DFT results

We ran HSE on H at an interstitial site in amorphous In-Sn oxide (In:Sn = 9:1 at. ratio) (remark: a learned potential made the glass; not checked against measurements; the RPA puts such levels lower in energy; some of its traps are shallow in r2SCAN, and may ionise in a larger cell) and found that its sample-to-sample standard deviation of the ε(+1/-1) charge transition level, each charge state at its most stable site is 0.06 eV.